Calculated properties

According to PW91, the (100) surface of ZrTiSiGe (P21/m) (9.7 Å film) has a density of states within about 0.2 eV of the Fermi energy of 0.844 states/eV per atom.

At the DFT (r2SCAN) level, a (0001) film of Au2Ag (about 14 Å thick ({111} on the underlying cubic axes)) shows a density of states within about 0.2 eV of the Fermi energy of 0.256 states/eV per atom.

At the DFT (PBEsol) level, Ga$_{2}$IrLi (Fm-3m) shows a density of states within about 0.2 eV of the Fermi energy of 0.386 states/eV per atom and a ⟨v$_{F}$⟩ of 8.172 10⁵ m/s.

According to r2SCAN+rVV10, the (11-20) surface plane of NiCoSi$_{4}$ (R-3m) (7.5 Å slab) (remark: doubtful) has a density of states within about 0.2 eV of the Fermi energy of 0.367 states/eV per atom.

At the DFT (PBE) level, WZrHfN$_{3}$ (Imm2) shows a density of states within about 0.2 eV of the Fermi energy of 0.286 states/eV per atom.

At the WC level, the (110) surface plane of L10 CuNi (7.0 Å slab) shows a density of states within about 0.2 eV of the Fermi energy of 1.691 states/eV per atom.

At the DFT (PBE) level, ordered Hf$_{0.25}$Ti$_{0.75}$N (C2/m) shows a density of states within about 0.2 eV of the Fermi energy of 0.404 states/eV per atom.

According to DFT (PBEsol), the (001) surface plane of NbTa$_{2}$C$_{3}$ (I4/mmm) (20.2 Å slab) has a density of states within about 0.2 eV of the Fermi energy of 0.304 states/eV per atom.

At the DFT (PBEsol) level, FeAgAs (P4/nmm) (remark: doubtful) shows a density of states within about 0.2 eV of the Fermi energy of 0.444 states/eV per atom.

At the PBE+D3 level, the (11-20) surface plane of AuTlP$_{2}$ (R3m) (4.0 Å slab) shows a density of states within about 0.2 eV of the Fermi energy of 0.497 states/eV per atom.

According to DFT (PBEsol), the (11-20) surface plane of NiPd (R-3m) (4.0 Å slab) has a density of states within about 0.2 eV of the Fermi energy of 1.842 states/eV per atom, a DOS spin polarization near E$_{F}$ of -74.87 % and a highest spin magnetic moment among all atomic sites of 0.955 μB.

At the rev-vdW-DF2 level, MoWTa (P3m1) shows a density of states within about 0.2 eV of the Fermi energy of 0.478 states/eV per atom and a ⟨v$_{F}$⟩ of 7.180 10⁵ m/s.

At the DFT (PBEsol) level, the (0001) surface of ScCd3 (P63/mmc) (4.9 Å film) (remark: doubtful) shows a density of states within about 0.2 eV of the Fermi energy of 1.151 states/eV per atom.

At the DFT-LDA level, the (11-20) surface plane of AgW$_{2}$ (P-3m1) (9.3 Å slab) shows a density of states within about 0.2 eV of the Fermi energy of 0.888 states/eV per atom.

At the rev-vdW-DF2 level, a slab cut parallel to the (001) plane of ThSb (thorium monoantimonide) (ca. 13 Å thick, outermost antimony exchanged for tin) shows a density of states within about 0.2 eV of the Fermi energy of 0.736 states/eV per atom.

At the WC level, a two-dimensional structure of TaS$_{2}$ (tantalum(IV) sulfide) (R-3m) (1L nanosheet) shows a density of states within about 0.2 eV of the Fermi energy of 0.494 states/eV per atom.

At the RPBE level, the (11-20) surface plane of ZnCoAsBr (R3m) (3.5 Å slab) shows a density of states within about 0.2 eV of the Fermi energy of 0.597 states/eV per atom.

According to DFT (PBEsol), the (100) surface plane of MnVSi$_{4}$ (C2/m) (7.5 Å slab) (remark: doubtful) has a density of states within about 0.2 eV of the Fermi energy of 0.863 states/eV per atom.

According to DFT (PBEsol), the (100) surface plane of ordered W$_{0.6}$Mo$_{0.4}$ (C2/m) (19.5 Å slab) has a density of states within about 0.2 eV of the Fermi energy of 0.688 states/eV per atom.

According to DFT-LDA, Zn$_{2}$CuMn (P4/mmm) has a density of states within about 0.2 eV of the Fermi energy of 0.507 states/eV per atom, a ⟨v$_{F}$⟩ of 5.113 10⁵ m/s, a DOS spin polarization near E$_{F}$ of -34.56 % and a highest spin magnetic moment among all atomic sites of 2.798 μB.

According to DFT (r2SCAN), the (100) surface plane of W$_{3}$VGe$_{2}$Si$_{6}$ (C2/m) (11.8 Å slab) has a density of states within about 0.2 eV of the Fermi energy of 0.489 states/eV per atom.

At the RPBE level, the (11-20) surface plane of CoRh (P-6m2) (6.6 Å slab) shows a density of states within about 0.2 eV of the Fermi energy of 1.268 states/eV per atom, a DOS spin polarization near E$_{F}$ of -44.50 % and a highest spin magnetic moment among all atomic sites of 2.074 μB.

At the DFT (PBEsol) level, the (100) surface of TiNbP2 (Imm2) (5.0 Å film) shows a density of states within about 0.2 eV of the Fermi energy of 0.830 states/eV per atom.

According to DFT (PBE), the (110) surface plane of full-Heusler GaMnCo$_{2}$ (8.1 Å slab) has a density of states within about 0.2 eV of the Fermi energy of 0.971 states/eV per atom and a highest spin magnetic moment among all atomic sites of 3.153 μB.